{"formula": "Si-I", "case": "V_Si-N_Si pair, total magnetic moment 1 μB for q = 0 and 0 μB for q = -1", "xc": "r2SCAN", "remark": "the spin is unsure; other motions may carry the capture; such barriers missed their lab check, and real ones can be far lower", "Marcus hole-capture barrier, q = -1 [eV]": 0.13}